According to GGA-PBE, tetragonal barium titanium tin oxide (Ba2TiSnO6) (space group P4/mmm, #123) (+4.5% uniaxial strain parallel to [110]) (remark: doubtful) has a CBM effective mass of 0.41 m0.
According to r²SCAN, rhombohedral PbSc2B2S7 (space group R32, #155) (remark: doubtful) has a CBM effective mass of 2.40 m0.
At the GGA-PBE level, trigonal potassium hexafluorostannate(IV) (K2SnF6) (space group P-3, #147) shows a CBM effective mass of 0.71 m0.
According to GGA-PBE, Ag2GaAlO4 (space group P-3m1) has a CBM effective mass of 0.36 m0.
According to GGA-PBE, monoclinic lanthanum scandium copper oxide (LaScCu2O4) (space group C2/m, #12) (with the lattice vectors of LaYCu2O4) has a CBM effective mass of 0.75 m0.
According to r²SCAN+rVV10, Ga4AlAs5 (space group R3m) (on the lattice of Ga4AlP5) has a CBM effective mass of 0.35 m0.
According to mBJ, trigonal ordered Ga0.5Al0.5As0.5Sb0.5 (space group P3m1, #156) has a CBM effective mass of 0.19 m0.
According to revTPSS, CaSnPbCl6 (space group P312) has a CBM effective mass of 0.64 m0.
At the PBEsol+SOC level, hexagonal indium niobium carbide (InNbC2) (space group P63mc, #186) shows a CBM effective mass of 0.47 m0.
At the r²SCAN level, a freestanding sheet of ordered MoS1.5Te0.5 (+3% equibiaxial in-plane strain) shows a CBM effective mass of 0.41 m0.
At the GGA-PBE level, rhombohedral ordered SnS1.25Se0.75 (space group R3m, #160) (-0.8% (0001) biaxial strain) shows a CBM effective mass of 0.31 m0.
At the GGA-PBE level, tetragonal magnesium metagermanate (MgGeO3) (space group I4/mcm, #140) shows a CBM effective mass of 0.29 m0.
At the GGA-PBEsol level, rhombohedral scandium zinc aluminum oxide (ScZnAlO4) (space group R3m, #160) shows a CBM effective mass of 0.40 m0.
At the GGA-PBEsol level, trigonal CsBMo2O8 (space group P-3m1, #164) (remark: doubtful) shows a CBM effective mass of 3.14 m0.
According to GGA-PBEsol, monoclinic Hf2ZrGeO8 (space group P2/m, #10) (-1% (001) biaxial strain) has a CBM effective mass of 0.55 m0.
At the GGA-PBEsol level, a freestanding sheet of zirconium molybdate (ZrMo2O8) (+0.8% in-plane uniaxial strain perpendicular to the shortest lattice vector) shows a CBM effective mass of 0.64 m0.
According to PBE+D3, cubic ordered Sr0.5Ca0.5SnO3 (space group Fm-3m, #225) (7.5 GPa) has a CBM effective mass of 0.20 m0.
According to vdW-DF-cx, LiAsBr4 (space group C2/m) has a CBM effective mass of 0.58 m0.
At the PBE+rVV10L+U level, tetragonal ordered PbZr0.5Ti0.5O3 (space group P4/mmm, #123) shows a CBM effective mass of 0.28 m0.
According to GGA-PBEsol, Hf3Si3N8 (space group P31c) has a CBM effective mass of 1.61 m0.
According to GGA-PBE, triclinic sodium orthostannate (Na4SnO4) (space group P-1, #2) has a CBM effective mass of 0.38 m0.
According to r²SCAN, trigonal ordered K1.5Na0.5SeO3 (space group P-3, #147) has a CBM effective mass of 1.33 m0.
At the PW91 level, monoclinic ordered Mg0.375Zn0.625O (space group Pm, #6) (-1% uniaxial strain parallel to [001]) shows a CBM effective mass of 0.24 m0.
At the GGA-PBEsol level, cubic tin(IV) nitride (Sn3N4) (space group I-43d, #220) shows a CBM effective mass of 0.10 m0.